Simulation summary

HSE06 hybrid DFT gives P on Si's site next to P on Si's site in Si2N2O in Cmc21 (charge +1, spin 1/2, about C1 symmetry, nucleus: P with 3 N at 1.66 to 1.67 Å, part of the defect and with the most spin) (remark: this charge is never the stable one) an atomic spin population (Voronoi partitioning) of 0.470 electrons, a local s-channel spin population (PAW-sphere projection) of 0.157 electrons, a p-orbital spin population in the atom's PAW sphere of 0.239 electrons and an atomic d spin population ρd (PAW sphere) of 0.006 electrons.

r2SCAN-D4//ωB97X-D3(BJ) gives the reactant complex of the gas-phase reaction HfCp2Cl2 + Si(NH2)4 → Hf(NH2)Cp2Cl + SiCl(NH2)3 (singlet; second reactant: a molecular model of an amino group; surface modeled: silicon nitride) (remark: not checked against measurements) an enthalpy change from the free reactants at 298 K of -21.2 kJ/mol.